DFT results

## Al3YO6 in R3, #146
DFT-PBEsol results
remark: without LO-TO splitting
ω_max(Γ): 741 cm⁻¹

## Ga4InAs5 in I-4m2, #119
GFN1-xTB (tight binding) results
remark: without LO-TO splitting
ω_max(Γ): 254 cm⁻¹

## Pb2SrS3 in P-3m1
MACE-MPA-0 (machine-learned potential) results
remark: without LO-TO splitting
ω_max(Γ): 273 cm⁻¹

## Sn3Ge3Se2Te4 in Cm, #8, external pressure of 3 GPa
r²SCAN+rVV10 results
remark: without LO-TO splitting
ω_max(Γ): 176 cm⁻¹